First-principles data

one He atom on free-standing monolayer 1H-MoS2 with a vacancy of one Mo and three of its S neighbours (cut from the upper face) was studied in r2SCAN+rVV10 (remark: the defect has reconstructed, with an atom moved to another site), where its ΔZPE at the permeation transition state relative to the gas phase equals 0.080 eV.